Simulation summary

Nb3S4 (P-3m1)
functional: r2SCAN+rVV10
Nb 4d electron count per atom (filled states): 4.3
Nb 4d-band center vs. E_F (occupied states): -3.45 eV
S 3p electron count per atom (filled states): 4.3
S 3p-band center vs. E_F (occupied states): -4.77 eV

La4Ti3O8S4 (C2)
functional: r2SCAN meta-GGA
O 2p electron count per atom (filled states): 4.8
centroid of the occupied O 2p PDOS (E_VBM = 0): -3.37 eV
S 3p electron count per atom (filled states): 4.6
centroid of the occupied S 3p PDOS (E_VBM = 0): -1.48 eV

Al5W (R-3c)
functional: r2SCAN meta-GGA
W 5d electron count per atom (filled states): 5.5
W 5d-band center vs. E_F (occupied states): -2.60 eV
Al 3p electron count per atom (filled states): 2.1
Al 3p-band center vs. E_F (occupied states): -4.75 eV

Li5AuO4 (C2/m)
functional: r2SCAN meta-GGA
Au 5d electron count per atom (filled states): 8.8
centroid of the occupied Au 5d PDOS (E_VBM = 0): -4.02 eV
O 2p electron count per atom (filled states): 5.3
centroid of the occupied O 2p PDOS (E_VBM = 0): -2.17 eV

C30H44N2O4 (P-1)
functional: r2SCAN+rVV10
C 2p electron count per atom (filled states): 2.9
centroid of the occupied C 2p PDOS (E_VBM = 0): -5.25 eV
H 1s electron count per atom (filled states): 0.7
centroid of the occupied H 1s PDOS (E_VBM = 0): -5.56 eV
O 2p electron count per atom (filled states): 4.4
centroid of the occupied O 2p PDOS (E_VBM = 0): -5.10 eV

Rh3Y4Ge (Pmm2)
functional: r2SCAN meta-GGA
Ge 4p electron count per atom (filled states): 3.1
Ge 4p-band center vs. E_F (occupied states): -2.42 eV

Fe2VTi (Fm-3m)
functional: r2SCAN meta-GGA
Ti 3d electron count per atom (filled states): 3.0
Ti 3d-band center vs. E_F (occupied states): -2.16 eV
V 3d electron count per atom (filled states): 3.9
V 3d-band center vs. E_F (occupied states): -2.35 eV
Fe 3d electron count per atom (filled states): 6.8
Fe 3d-band center vs. E_F (occupied states): -2.64 eV

CuSb(PO4)2 (P21/m)
functional: r2SCAN meta-GGA
P 3p electron count per atom (filled states): 1.1
centroid of the occupied P 3p PDOS (E_VBM = 0): -7.03 eV
O 2p electron count per atom (filled states): 5.0
centroid of the occupied O 2p PDOS (E_VBM = 0): -4.94 eV

In3AuLa (I4mm)
functional: r2SCAN meta-GGA
In 5s electron count per atom (filled states): 1.1
In 5s-band center vs. E_F (occupied states): -5.89 eV
In 5p electron count per atom (filled states): 2.2
In 5p-band center vs. E_F (occupied states): -3.13 eV

AgTlTeO3 (Iba2)
functional: r2SCAN+rVV10
Tl 6s electron count per atom (filled states): 1.7
centroid of the occupied Tl 6s PDOS (E_VBM = 0): -3.30 eV
Tl 6p electron count per atom (filled states): 0.8
centroid of the occupied Tl 6p PDOS (E_VBM = 0): -3.24 eV
Ag 4d electron count per atom (filled states): 9.9
centroid of the occupied Ag 4d PDOS (E_VBM = 0): -1.69 eV

WBa2S5 (I4mm)
functional: r2SCAN+rVV10
Ba 5p electron count per atom (filled states): 6.0
centroid of the occupied Ba 5p PDOS (E_VBM = 0): -12.44 eV
W 5d electron count per atom (filled states): 4.6
S 3p electron count per atom (filled states): 4.8
centroid of the occupied S 3p PDOS (E_VBM = 0): -2.35 eV

Ni2Ge3 (Pnma)
functional: r2SCAN meta-GGA
Ni 3d electron count per atom (filled states): 8.9
Ni 3d-band center vs. E_F (occupied states): -2.47 eV
Ge 4s electron count per atom (filled states): 1.5
Ge 4s-band center vs. E_F (occupied states): -8.57 eV
Ge 4p electron count per atom (filled states): 2.7
Ge 4p-band center vs. E_F (occupied states): -3.82 eV

Am4NpO10 (I4/mmm)
functional: r2SCAN meta-GGA
Am 5f electron count per atom (filled states): 6.0
Am 5f-band center vs. E_F (occupied states): -1.35 eV
O 2p electron count per atom (filled states): 4.6
O 2p-band center vs. E_F (occupied states): -3.54 eV

C24H24Cl6Sb (P-1)
functional: r2SCAN+rVV10
Cl 3p electron count per atom (filled states): 5.4
Cl 3p-band center vs. E_F (occupied states): -3.02 eV

GaPdYCa (Amm2)
functional: r2SCAN meta-GGA
Ga 4p electron count per atom (filled states): 2.7
Ga 4p-band center vs. E_F (occupied states): -1.81 eV

WTl2KCl8 (P2/m)
functional: r2SCAN+U+rVV10
K 3p electron count per atom (filled states): 6.0
centroid of the occupied K 3p PDOS (E_VBM = 0): -12.29 eV
Tl 6s electron count per atom (filled states): 1.9
centroid of the occupied Tl 6s PDOS (E_VBM = 0): -3.30 eV
Tl 6p electron count per atom (filled states): 0.8
W 5d electron count per atom (filled states): 4.2